First-principles data

Compound; Symmetry; Functional; Result
Sc3SnCN; P-3m1; r2SCAN; "Sn-site V_zz -37.2 ×10²¹ V/m²; η of the EFG at Sn 0.00; C-site V_zz 0.21 ×10²¹ V/m²; η of the EFG at C 0.00; N-site V_zz 0.13 ×10²¹ V/m²; η of the EFG at N 0.00"
NaRbSeO4; P6_3; r2SCAN; "conduction-band density-of-states effective mass 0.56 m_e; effective DOS N_c (T = 300 K) 1e+19 per cm³; energy separation between the two lowest conduction bands 1.12 eV; m_h* 12 m_e; effective hole mass for density of states calculations 22 m_e; VB effective density of states at 300 K 2.5e+21 per cm³"